First-principles data

At the r2SCAN and r2SCAN+rVV10 level, SrGeSe3 (C2/m) shows an electronic part of the relative permittivity (ε<sub>el</sub>) of 6.37, an ionic permittivity of 5.80, an index of refraction of 2.52, an optical birefringence of 0.303, a reflectance R (hν < E<sub>g</sub>) of 0.187 and an electronic polarizability of 21.1 Å³ per formula unit.
According to HSE06 hybrid DFT, Sr<sub>3</sub>In<sub>2</sub>F<sub>12</sub> (P4/mbm) has an electronic part of the relative permittivity (ε<sub>el</sub>) of 2.30, an index of refraction of 1.52, an optical birefringence of 0.001, a reflectance R (hν < E<sub>g</sub>) of 0.042 and an electronic polarizability of 16.4 Å³ per formula unit.
According to HSE06 hybrid DFT, CdBr<sub>2</sub> (R-3m) has an electronic part of the relative permittivity (ε<sub>el</sub>) of 3.77, an index of refraction of 1.94, an optical birefringence of 0.151, a reflectance R (hν < E<sub>g</sub>) of 0.103 and an electronic polarizability of 9.88 Å³ per formula unit.
At the HSE06 hybrid DFT level, Ag(AsF6)2 (P-1) shows an electronic part of the relative permittivity (ε<sub>el</sub>) of 2.27, an index of refraction of 1.51, an optical birefringence of 0.116, a reflectance R (hν < E<sub>g</sub>) of 0.041 and an electronic polarizability of 13.5 Å³ per formula unit.
According to HSE06 hybrid DFT, Sn<sub>2</sub>SiS<sub>4</sub> (P2<sub>1</sub>/c) has an electronic part of the relative permittivity (ε<sub>el</sub>) of 7.05, an index of refraction of 2.65, an optical birefringence of 0.167, a reflectance R (hν < E<sub>g</sub>) of 0.205 and an electronic polarizability of 27.3 Å³ per formula unit.
According to r2SCAN and r2SCAN+rVV10, AlPSe<sub>3</sub>S (P1) has an electronic part of the relative permittivity (ε<sub>el</sub>) of 5.80, an ionic permittivity of 2.25, an index of refraction of 2.41, an optical birefringence of 0.077, a reflectance R (hν < E<sub>g</sub>) of 0.171 and an electronic polarizability of 22.0 Å³ per formula unit.
At the r2SCAN and r2SCAN+rVV10 level, ZrS<sub>3</sub> (P2<sub>1</sub>/m) shows an electronic part of the relative permittivity (ε<sub>el</sub>) of 6.98, an ionic permittivity of 3.19, an index of refraction of 2.64, an optical birefringence of 0.565, a reflectance R (hν < E<sub>g</sub>) of 0.203 and an electronic polarizability of 13.3 Å³ per formula unit.
At the HSE06 hybrid DFT level, LaAgMgTe<sub>3</sub> (P2<sub>1</sub>/m) shows an electronic part of the relative permittivity (ε<sub>el</sub>) of 9.17, an index of refraction of 3.03, an optical birefringence of 0.149, a reflectance R (hν < E<sub>g</sub>) of 0.254 and an electronic polarizability of 30.1 Å³ per formula unit.